Simulation summary

When a germanium-for-antimony substitution (Ge_Sb) in PtDySb (F4̄3m) (at the chemical potential limit most favorable to the defect) is calculated with r2SCAN with HSE06 band edges, the formation energy with the Fermi level at midgap is 0.12 eV. We ran r2SCAN+rVV10 with HSE06 band edges on a vacant phosphorus site (Va_P) in ordered InAs₀.₂₅P₀.₇₅ (Amm2) (Wyckoff position 4d (0, 0.25, 0.62), growth conditions most favorable for the defect) (remark: further charges may be stable) and found that its formation energy with the Fermi level at midgap is 1.75 eV. We ran r2SCAN with HSE06 band edges on a nitrogen-for-carbon substitution (N_C) in 4H-silicon carbide (Wyckoff 2b, x = 1/3, y = 2/3, z = 0.44, at the chemical potential limit most favourable to the defect) (remark: further charges may be stable) and found that its formation energy with the Fermi level at midgap is 0.27 eV. When a bromine-for-selenium substitution (Br_Se) in IrBiSe (P2₁3) (at the chemical potential limit most favorable to the defect) is calculated with r2SCAN with HSE06 band edges (remark: further charges may be stable), the formation energy with the Fermi level at midgap is 1.20 eV. When a nitrogen self-interstitial (Nᵢ) in Ga₇BN₈ (Cm) (at the chemical potential limit most favorable to the defect) is calculated with r2SCAN with HSE06 band edges (remark: further charges may be stable), the formation energy with the Fermi level at midgap is 4.00 eV. When an arsenic-for-selenium substitution (As_Se) in HfTl₂Se₃ (P2₁/m) (Wyckoff position 2e (0.69, 0.25, 0.01), at the chemical potential limit most favorable to the defect) is calculated with r2SCAN+rVV10 with HSE06 band edges, the formation energy with the Fermi level at midgap is 0.19 eV. We ran r2SCAN with HSE06 band edges on Al on Ga's site in β-Ga2O3 (C2/m) (site 4i at 0.09 0 0.29, in the growth that favours it most) and found that its formation energy with the Fermi level at midgap is 0.01 eV. When a magnesium-for-copper substitution (Mg_Cu) in Cu₂SiS₃ (Cmc2₁) (at the chemical potential limit most favorable to the defect) is calculated with r2SCAN with HSE06 band edges, the formation energy with the Fermi level at midgap is 1.20 eV. We ran r2SCAN with HSE06 band edges on an arsenic-for-aluminum substitution (As_Al) in α-alumina (at the chemical potential limit most favorable to the defect) and found that its formation energy with the Fermi level at midgap is 3.07 eV. When a strontium-for-silver substitution (Sr_Ag) in Ag₃K₃As₂ (R3̄m) (at the chemical potential limit most favorable to the defect) is calculated with r2SCAN+rVV10 with HSE06 band edges, the formation energy with the Fermi level at midgap is 2.28 eV. We ran r2SCAN with HSE06 band edges on an indium-on-rubidium antisite defect (In_Rb) in Rb₂In₂Te₆O₁₆ (P1̄) (at the chemical potential limit most favorable to the defect) (remark: further charges may be stable) and found that its formation energy with the Fermi level at midgap is 2.47 eV. When a vacant arsenic site (Va_As) in SnZn₂SiAs₄ (I4̄) (at the chemical potential limit most favorable to the defect) is calculated with r2SCAN with HSE06 band edges (remark: further charges may be stable), the formation energy with the Fermi level at midgap is 1.83 eV.